formula; symmetry; system; method; remark; result
amorphous In-Ga-Zn oxide (In:Ga:Zn = 5:1:6); -; "Ga atom (neighbours O at 1.79, 1.84, 1.85 and 1.90 Å; nearest metal Zn at 2.79 Å), defect-free, quenched sample 2"; HSE06 ΔSCF on r²SCAN geometries; "not checked against measurements; a learned potential made the glass"; Ga 2p core-level shift (CLS) from the mean Ga binding energy in the pristine film -0.14 eV
rutile TiO2 with 2 Zn for Ti and 4 Ta for Ti in 12 formula units; -; lowest arrangement found, stress-free, space group Cmm2, the ideal rutile cell's axes a ≤ b; LDA; "the same calculation in r2SCAN+rVV10 missed its lab check; undoped rutile TiO2 comes out much too soft"; "frequency of the soft mode polarized along a 161 cm-1; soft TO mode frequency for E ∥ b 161 cm-1; soft-mode frequency along the c axis 127 cm-1; fractional soft-mode contribution to ε_ion along a 0.51; soft-mode share of the b-axis lattice permittivity 0.51; soft-mode share of the c-axis lattice permittivity 0.10"
amorphous InGaZnO4 of low density (5.24 g/cm³); -; "Ga atom (bonded to 5 O; to 4 O without the defect; 2.52 Å from the defect) at interstitial H (charge -1; as a hydroxyl; nearest metals Ga at 2.5 Å, Ga at 2.7 Å, In at 2.7 Å, Ga at 3.3 Å and Zn at 3.3 Å)"; HSE06 on r²SCAN geometries; "such values missed their lab check; a learned potential made the glass; metals trap two of the electrons, and in HSE06 such forms are almost never as stable as charge +1; includes a lasting rearrangement of the glass"; ⁷¹Ga NMR quadrupolar coupling parameter C_Q -3.5 MHz
organosilicate glass (SiCOH) with one methyl group to three Si (modelled as Si30C10O55H30); -; one NO molecule, at one cell's bottleneck, in a ring of 12 Si and 12 O atoms, centred 1.24 Å from the nearest atom of the undisturbed glass, closest contact O to H 2.21 Å; transition-state theory on r²SCAN+rVV10; "not checked against measurements; the glass is a bond-switching model; the search can miss sites where the gas takes an electron or reacts; the top is approximate, as no saddle converged; uncertain by an order of magnitude or more; a real film may be far more permeable"; "decadic logarithm of the gas permeability coefficient in mol·m⁻¹·s⁻¹·Pa⁻¹ for that cell at infinite dilution and 25 °C -22.3; decadic logarithm of the gas permeability coefficient in mol·m⁻¹·s⁻¹·Pa⁻¹ for that cell at infinite dilution and 200 °C -19.6; decadic logarithm of the gas permeability coefficient in mol·m⁻¹·s⁻¹·Pa⁻¹ for that cell at infinite dilution and 400 °C -18.2"
reaction of HF with Y(OH)F(H₂O)–OY(OH)₂(H₂O) (model compound for Y₂O₃) that cleaves the Y–O linkage in aqueous solution; -; microsolvated by 3 extra waters, 1 mol/L etchant, metal binds the entering ligand first; LC-ωPBE-D3(BJ)/SMD//B3LYP-D4; "this method missed its lab check; the change with temperature is unreliable; another path, with a much lower barrier, may be taken instead; the metal has fewer neighbors than in many solids, so may react far more easily than its film; the metal may hold too few waters; ωB97M-V's barriers on metals are below measured ones; forms with a further bridge, which can be much lower, were left out"; log10(k_Eyring/s⁻¹) per bond at 80 °C with 1 mol/L etchant 6.7
gaseous Fe(CO)3(NH3)⁺; -; quartet, cation of: amminetricarbonyliron; PBE0-D3(BJ)//ωB97X-D3(BJ); a ground state's spin is unsure; electronic energy difference E(doublet) − E(quartet) 0.11 eV
substrate-free ZrO₂ film with a thickness of 8 cation layers, cut parallel to the (101) plane of the polar Pca21 crystal; -; P ∥ c, 3 HF(ads) per face, 37 Å² cell; r²SCAN+rVV10; "not checked against measurements; it may have no barrier to the lower form; only metastable"; "expansion (+) or contraction (−) of the 1–2 cation layer spacing relative to bulk (numbering starts at the face the polarization points toward) -15.1 %; expansion (+) or contraction (−) of the 2–3 cation layer spacing relative to bulk (numbering starts at the face the polarization points toward) 6.0 %; expansion (+) or contraction (−) of the 3–4 cation layer spacing relative to bulk (numbering starts at the face the polarization points toward) 0.9 %; expansion (+) or contraction (−) of the 4–5 cation layer spacing relative to bulk (numbering starts at the face the polarization points toward) 0.9 %; expansion (+) or contraction (−) of the 5–6 cation layer spacing relative to bulk (numbering starts at the face the polarization points toward) -0.6 %; expansion (+) or contraction (−) of the 6–7 cation layer spacing relative to bulk (numbering starts at the face the polarization points toward) 3.5 %"
gaseous hydridodimethylaluminium (AlHMe2); -; Al atom (bonded to H and 2 C), isolated, in vacuum; PBEsol ΔSCF on r²SCAN+rVV10 geometries; "its lab check passed, but lacked some of these elements; its calibration, in a metal, may not carry over"; Al 2p3/2 binding energy (referenced to the vacuum level, calibrated to one measured line) 79.78 eV
dissociative ionisation of gas-phase HOCH₂CH₂OH by electron impact, giving CH₂OH⁺, neutral CH₂OH and 2 outgoing electrons; -; parent molecule: ethylene glycol; ωB97M-V//ωB97X-D3(BJ); -; 0 K thermochemical threshold energy 11.04 eV
vacancy-compensated Zn-doped ZrO₂ (monoclinic, P21/c) with 3.12% Zn on cation sites and 1.56% vacancies on O sites; -; epitaxial constraint: polar phase (001), biaxial strain 0%, orientation of lowest energy for this phase, 1 SQS, Zr₃₁ZnO₆₃; r2SCAN; not checked against measurements; "mean static dielectric constant at fixed strain 20.1; static permittivity normal to the film at fixed strain, with its long axis along the film's normal and its twofold axis in the film's plane 17.0; mean electronic dielectric constant 4.83; ε_min^S (static, smallest principal value) 16.6; intermediate principal value of the clamped static dielectric tensor 21.7; largest principal static dielectric constant at fixed strain 21.9"
Si; Fd3̄m, No. 227; intrinsic stacking fault (ISF) on (111), 2% biaxial compressive strain in the plane, periodic repeat of 44 Å; r2SCAN; "not checked against measurements; a shift away from the gap comes only from the repetition"; "calculated bandgap narrowing 0.016 eV; ΔE_VBM (E_VBM minus that of the perfect crystal) 0.062 eV; CBM shift relative to the perfect crystal 0.046 eV"
clean TiN (100) facet; -; reaction Et2S2 → C2H5S* + C2H5S* (Et2S2 = diethyl disulfide), A = 1.16 nm² per cell; optB88-vdW//r²SCAN+rVV10; not checked against measurements; reaction energy to the adsorbed products relative to the separated reactants (annealed surface) -2.82 eV